crystal; symmetry; system; theory; remark; result
monoclinic Ca3Ag2F8; P2/m; -; r²SCAN; without LO-TO splitting; top zone-centre optical mode 411 cm^-1
Li2CeP2; P-3m1; -; r2SCAN+SOC; The undoped crystal's own electrons and holes change the coefficient by 10 μV/K or more up to 10¹⁸ per cm³ at 600 K and up to 10¹⁹ at 900 K, and the second set's often at heavier doping and lower temperature too. Those values hang on the gap, and on giving electrons and holes the same relaxation time. r2SCAN usually makes a gap too narrow. HSE06 gives these bands a gap of 1.36 eV; "intrinsic S_aa(600 K) 779 μV K⁻¹; intrinsic S_aa(900 K) 553 μV K⁻¹; Seebeck coefficient S_c of the undoped material at 600 K 812 μV K⁻¹; Seebeck coefficient S_c of the undoped material at 900 K 579 μV K⁻¹"
trigonal barium dodecahydro-closo-dodecaborate; P31c; -; r²SCAN; signs depend on the cell's orientation; "second-order nonlinear coefficient d33 4.21 pm/V; second-order nonlinear coefficient d31 -2.08 pm/V; second-order nonlinear coefficient d11 0.08 pm/V"
orthorhombic Ga5As3S3; Pmm2; at a temperature of 600 K; r²SCAN; -; "median mean free path of heat-carrying phonons 67 nm; v_median of heat-carrying phonons 2.3 km/s; median phonon scattering time for heat-carrying modes 25 ps"